Within r2SCAN, CuSiSr [No. 194] is found to have a magnetization M of 0.00 μB per atom.
Within r2SCAN+rVV10, SbSrTh [No. 139] is found to have a magnetization M of 0.00 μB per atom.
Within r2SCAN+rVV10, PbCd2Br6 [R-3m] is found to have a magnetization M of 0.00 μB per atom.
Li4S3Zn [No. 44] was studied in r2SCAN, where its magnetization M equals 0.00 μB per atom.
Within r2SCAN, AuF6Li [No. 148] is found to have a magnetization M of 0.00 μB per atom.
Bi2Ni2TbZr [No. 115] was studied in r2SCAN (remark: 4f moments left out), where its magnetization M equals 0.00 μB per atom.
Within PBEsol, ZrSnS3 [Pnma] is found to have a magnetization M of 0.00 μB per atom.
IMg [No. 164] was studied in r2SCAN+rVV10, where its magnetization M equals 0.00 μB per atom.
GaPtY [No. 62] was studied in r2SCAN, where its magnetization M equals 0.00 μB per atom.
Within r2SCAN, Co2Ge3Ni4 [No. 193] is found to have a magnetization M of 0.00 μB per atom.
Within r2SCAN, SSnSr3 [No. 167] is found to have a magnetization M of 0.00 μB per atom.
AgCdO7Sb2 [No. 160] was studied in r2SCAN (remark: the magnetic order is undecided), where its magnetization M equals 0.05 μB per atom.
Within r2SCAN, half-Heusler CoSbZr is found to have a magnetization M of 0.00 μB per atom.
N6Ti5 [No. 12] was studied in r2SCAN, where its magnetization M equals 0.00 μB per atom.
Ca4Se5Sn [No. 79] was studied in r2SCAN, where its magnetization M equals 0.00 μB per atom.
CuNRa [No. 123] was studied in r2SCAN+rVV10, where its magnetization M equals 0.00 μB per atom.
Within r2SCAN+rVV10, AsCl5Sr4 [No. 71] is found to have a magnetization M of 0.00 μB per atom.
Within r2SCAN, AgCsS4Sc2 [No. 160] is found to have a magnetization M of 0.00 μB per atom.
Na4O7V2 [No. 15] was studied in r2SCAN, where its magnetization M equals 0.00 μB per atom.
Within PBEsol, BrCa3Cl2P [No. 123] is found to have a magnetization M of 0.00 μB per atom.
Within r2SCAN+rVV10, Ba2Cu2Te5Th [No. 8] is found to have a magnetization M of 0.00 μB per atom.
Within r2SCAN, BaSn [No. 63] is found to have a magnetization M of 0.00 μB per atom.
Within r2SCAN, MgO12Re2Sr4 [No. 148] is found to have a magnetization M of 0.00 μB per atom.
Within r2SCAN, CuGa3Lu [No. 107] is found to have a magnetization M of 0.00 μB per atom.
Within r2SCAN, B6Ga5O18Sc [No. 5] is found to have a magnetization M of 0.00 μB per atom.
GdHI [No. 187] was studied in r2SCAN, where its magnetization M equals 2.65 μB per atom.
K3YSi2O7 [P63/mmc] was studied in r2SCAN, where its magnetization M equals 0.00 μB per atom.
1T-S2Ti [No. 164] was studied in r2SCAN+D4, where its magnetization M equals 0.00 μB per atom.
Ac3Li2Rh7 [No. 166] was studied in r2SCAN, where its magnetization M equals 0.00 μB per atom.
Within r2SCAN, L12 Al3Sc is found to have a magnetization M of 0.00 μB per atom.
Within r2SCAN, AuPt5Sn2 [No. 107] is found to have a magnetization M of 0.00 μB per atom.
Within r2SCAN, AcN3W [No. 161] is found to have a magnetization M of 0.00 μB per atom.